Computed values

formula, space group, system, functional, remark, result
silicon carbide, F-43m, under [111] uniaxial tensile stress, r²SCAN, -, Si-C bond length (most elongated bond of this type) under a tensile strain of 12.5% 2.141 Å; Si-C bond length (most elongated bond of this type) under a tensile strain of 15% 2.222 Å; Si-C bond length (most elongated bond of this type) under a tensile strain of 17.5% 2.315 Å
Si, Fd-3m, "ordered alloy with C on 1 of 16 Si sites, neutral Si15C cell of symmetry F-43m, in tension along [111], other stresses relaxed", r²SCAN, the structure may change to another form before the highest stress, Si-C bond length (most elongated bond of this type) under a tensile strain of 20% 3.925 Å; Si-C bond length (most elongated bond of this type) under a tensile strain of 22.5% 4.091 Å; Si-C bond length (most elongated bond of this type) under a tensile strain of 25% 4.248 Å